We ran PBEsol on Y6BSe3S2 in C2/m and found that its density of states within about 0.4 eV of the Fermi level is 0.340 states/eV per atom, its shear modulus (Hill average) is 55.79 GPa, its Young's modulus (Hill average) is 138.2 GPa, its Poisson's ratio (Hill average) is 0.239, its longitudinal speed of sound in a polycrystal is 5.474 km/s and its transverse speed of sound in a polycrystal is 3.206 km/s.
When PtCuAl6 in Pmmm is calculated with r²SCAN (remark: doubtful), the density of states within about 0.4 eV of the Fermi level is 0.345 states/eV per atom.
When an ultrathin sheet of trigonal La2SnI2 in P-3m1, No. 164 (number of layers: 3) is calculated with PET-OMat-S+D3(BJ) (machine-learned potential), the cleavage energy is 0.23 J/m2.
We ran PBEsol on the In_Bi defect (9-fold site) in tetragonal Ba10Bi4O3 in I4/mmm, No. 139 (1 out of 8) and found that its substitution energy is 1.55 eV.
When the V_Te⁰ defect (6-fold site) in a sheet of Bi2Sb2S3Te3 (20-atom host supercell) is calculated with optB86b-vdW, the theoretical widest gap near the Fermi level is 0.364 eV and the theoretical gap between filled and empty levels is 0.046 eV.
When orthorhombic CuGe2P3 in Imm2, No. 44 is calculated with r²SCAN, the formation energy is -0.14 eV/atom.
When As substituting for Si in Ta4SiSe8 in F-43m (1 in 4) is calculated with optB88-vdW (remark: doubtful: it includes the strain energy of another functional's geometry), the substitution energy is -0.07 eV.
When the As_Si defect (site 2 of 6) in orthorhombic Ge4Si3 in Imm2, No. 44 (x_As = 16.7%) is calculated with GFN1-xTB (tight binding), the theoretical gap between filled and empty levels is 0.000 eV.
We ran r²SCAN on hexagonal Ca2Pd3Sb in P6_3/mmc, No. 194 and found that its density of states within about 0.4 eV of the Fermi level is 0.474 states/eV per atom.
We ran r2SCAN+D3(BJ) on the V_N⁰ defect (site 7 of 7) in monoclinic Ga4Al4N7P in Cm, No. 8 (32-atom host supercell) and found that its net spin moment of the cell is 0.997 μB and its largest spin moment on one atom is 0.068 μB.
When monoclinic NbV2Ga2 in C2/m, No. 12 is calculated with PET-OMat-S (machine-learned potential) (remark: without LO-TO splitting), the highest zone-center phonon frequency is 271 cm-1.
When trigonal RbK5P2(11-20) in P3m1, No. 156 (11.3 Å slab) is calculated with PET-OMAD-S (machine-learned potential), the surface energy is 0.22 J/m2.
We ran r²SCAN on the V_O⁰ defect (site 1 of 3) in monoclinic La6NO5 in C2/m, No. 12 (36-atom host supercell) and found that its density of states within about 0.4 eV of the Fermi level is 0.468 states/eV per atom.
When an ultrathin sheet of orthorhombic InGaS3 in Cmc2_1, No. 36 (number of layers: 2) is calculated with rev-vdW-DF2, the electron affinity is 5.10 eV.
We ran HSE06 on orthorhombic Pb5Sn2Se7 in Immm, No. 71 and found that its theoretical widest gap near the Fermi level is 0.324 eV and its theoretical gap between filled and empty levels is 0.324 eV.
When the P_N defect (site 1 of 4) in monoclinic InAl3N4 in P2_1, No. 4 (1 out of 16) is calculated with LDA (remark: doubtful: it includes the strain energy of another functional's geometry), the substitution energy is 3.77 eV.
We ran PET-OMat-S (machine-learned potential) on orthorhombic SrCaMg4Ag2 in Pmm2, No. 25 and found that its elastic Debye temperature is 226.1 K.
We ran r²SCAN on Hf substituting for In (11-fold site) in Pt2In3 in P-3m1 (16.7% Hf) and found that its density of states within about 0.4 eV of the Fermi level is 0.270 states/eV per atom.
We ran r²SCAN on Te substituting for Sb in Sc4AsSbBi2 in P2/m (1 in 4) and found that its lattice constant a is 7.152 Å, its lattice constant b is 4.115 Å, its lattice constant c is 7.189 Å, its mean distance from the doped site to its 6 nearest neighbours is 2.945 Å and its change in volume per atom is -0.007 %.
We ran PBEsol on hexagonal Sc2Co3Pt in P6_3/mmc, No. 194 and found that its density of states within about 0.4 eV of the Fermi level is 1.012 states/eV per atom, its spin polarisation near the Fermi level is -28.08 % and its largest spin moment on one atom is 1.045 μB.
When a neutral P vacancy (site 3 of 5) in In6P5Sb in P3m1 (36-atom cell) is calculated with r²SCAN, the mean outward shift of the defect site's first shell of neighbours is -0.302 Å and the largest shift of a host atom is 0.327 Å.
When the V_Sn⁰ defect (site 2 of 2) in tetragonal CrPd12Sn3 in P4/mmm, No. 123 (32-atom host supercell, chemical potentials taken from the elemental phases) is calculated with SevenNet-l3i5 (machine-learned potential), the formation energy is 2.79 eV.
When monoclinic Ge4SeTe3 in Pm, No. 6 is calculated with B3PW91 (remark: doubtful), the median energy of the optical transitions is 2.324 eV.
When Ni12Sn3Sb in P4/mmm is calculated with PBEsol, the density of states within about 0.4 eV of the Fermi level is 0.611 states/eV per atom, the shear modulus (Hill average) is 90.44 GPa, the Young's modulus (Hill average) is 234.5 GPa, the elastic constant C11 is 288.1 GPa, the elastic constant C12 is 143.2 GPa and the elastic constant C13 is 144.5 GPa.